the homogeneous gas reaction in which Ru(CH₂CHCH₂)₂ oxidatively adds N₂H₄ to afford Ru(CH₂CHCH₂)₂(NH₂)₂ was studied in PBE0-D3(BJ)//ωB97X-D3(BJ) (remark: the same calculation in ωB97M-V missed its lab check on transition metals' reaction enthalpies), where its enthalpy change from reactants to products at 298 K equals -167.7 kJ mol⁻¹.
Within PBE0-D3(BJ)//ωB97X-D3(BJ), the gas-phase reaction between Nb(CH₃O)₅ and OH yielding Nb(CH₃O)₄(HCHO) and H₂O by abstraction (remark: the same calculation in ωB97M-V missed its lab check on transition metals' reaction enthalpies) is found to have an enthalpy change from reactants to products at 298 K of -108.3 kJ mol⁻¹.
Within CCSD(T)//ωB97X-D3(BJ), the ligand-exchange pathway from TaH₃Cl₂ + AlH₃ to TaH₄Cl + AlH₂Cl in the gas phase (remark: not checked against measurements) is found to have an enthalpy change from reactants to products at 298 K of 52.6 kJ mol⁻¹.
the gas-phase conversion of TiBr₃F to TiBr₂F₂ via protonolysis by HF with release of HBr was studied in PW6B95-D3(BJ)//ωB97X-D3(BJ) (remark: the same calculation in ωB97M-V missed its lab check on transition metals' reaction enthalpies), where its enthalpy change from reactants to products at 298 K equals -20.6 kJ mol⁻¹.